First-principles data

Calculations on C diffusion along the Σ5 (310)[001] symmetric tilt grain boundary in bcc W with DFT (PBEsol) (remark: the same calculation in r2SCAN missed its lab check) yield an energy difference between substitutional C and the most stable state of C there of 2.59 eV and a relative energy of interstitial C, referenced to the most stable C state there of 0.00 eV. Calculations on C diffusion along the bcc-Mo Σ13 (431)[$\bar{1}$11] symmetrical tilt grain boundary with r2SCAN meta-GGA (remark: this method missed its lab check) yield an energy difference between substitutional C and the most stable state of C there of 1.39 eV and a relative energy of interstitial C, referenced to the most stable C state there of 0.00 eV. With RPBE, we obtain for C diffusion along the coincidence interface of Cu(111) with W(110) (matched at 10:8 surface cells, rotated by 5.3°, W strained by -0.3% and -2.3%) (remark: the same calculation in r2SCAN missed its lab check; an idealized interface) an energy difference between substitutional C and the most stable state of C there of 0.83 eV and a relative energy of interstitial C, referenced to the most stable C state there of 0.00 eV. Calculations on C diffusion along the coincidence interface of Ir(111) with Ti-terminated TiN(111) (matched at 16:13 surface cells, rotated by 13.9°, TiN strained by 0.8% and 0.8%) with DFT (PBEsol) (remark: the same calculation in r2SCAN missed its lab check; an idealized interface; metastable, as the host can rebuild around the defect) yield an energy difference between substitutional C and the most stable state of C there of 2.63 eV. Calculations on grain boundary diffusion of C along the Σ5 (210)[001] symmetric tilt grain boundary in fcc Au with DFT (PBEsol) (remark: the same calculation in r2SCAN missed its lab check) yield an energy difference between substitutional C and the most stable state of C there of 0.08 eV and a relative energy of interstitial C, referenced to the most stable C state there of 0.00 eV.